First-principles data

amorphous SiO2 with 4.1 OH per nm², reaction O-H* + Ru(EtCp)2 → O-Ru(EtCp)* + EtCpH (Ru(EtCp)2 = bis(ethylcyclopentadienyl)ruthenium) at a full inhibitor layer of methanesulfonic acid (bound by MeSO3H + OH* → CH3SO3* + H2O; 3.4 per nm²), 1.45 nm² cell by r2SCAN+rVV10 (remark: not checked against measurements; one patch of a glass that a learned potential made; the slab has a lower form) → reaction energy (from the separated reactants to the separated products) 1.71 eV
interstitial Cl in amorphous InGaZnO4 of low density (5.53 g/cm³), charge -1, as a chloride ion, with Cl bonded to Zn at 2.27 Å, Zn at 2.49 Å by r²SCAN (remark: a learned potential made the glass) → highest harmonic wavenumber of the defect's atoms, with the host held 258 cm-1, Bader charge of that Cl -0.66 e
bcc Mo, Ta–vacancy pair (VMo–TaMo), minimum-energy geometry along the jump path by RPBE (remark: a rival form or path lies close; the same calculation in PBEsol missed its lab check) → relaxation volume -3.4 Å³
*CH2C(O)NC + *O → *CHC(O)NC + *OH on Ru(10-15) by optB88-vdW//rev-vdW-DF2 (remark: the same calculation in rev-vdW-DF2 missed its lab check) → activation barrier from the separately adsorbed reactants 1.60 eV
clean monoclinic HfO2(001), ordered monolayer of the amine C6H7N (R-NH2 → RNH2*, R = phenyl), molecular coverage 3.79 nm⁻², 2 per periodic cell by optB88-vdW on rev-vdW-DF2 geometries (remark: this kind of calculation missed its lab check; such changes were mostly too negative) → change in work function on coating (the step in the vacuum level, with no band bending) -1.82 eV
Ir (Fm-3m, cubic), freestanding (110) thin film (t = 1.77 nm), 13-layer slab at 300 K, current in the [1-10] direction by r²SCAN (remark: not checked against measurements) → ballistic conductance per width (Fermi level shifted by -0.2 eV) 33.9 G₀/nm, ballistic conductance per width (Fermi level shifted by -0.1 eV) 33.5 G₀/nm, ballistic conductance per width (Fermi level shifted by +0.1 eV) 34.8 G₀/nm, ballistic conductance per width (Fermi level shifted by +0.2 eV) 36.5 G₀/nm